Task: estimate the PBEsol result for a 2D form of Pb₃Bi₂Sb₄Te₁₂.
Answer: ionization energy 5.2 eV